First-principles data

[DFT-PBEsol] Ti2WIn (space group P4/mmm, #123), +2% uniaxial strain along [110]: density of states within about 0.2 eV of the Fermi energy = 0.654 states/eV per atom, average band velocity magnitude at EF = 3.345 10⁵ m/s, E_strain = 4.152 meV/atom, uniaxial stress σ (positive in tension) = 4.015 GPa
[rev-vdW-DF2] 2H-NbS2, +2.4% biaxial strain in the (0001) plane: lowest zone-center optical phonon frequency (negative if imaginary) = 37.83 cm-1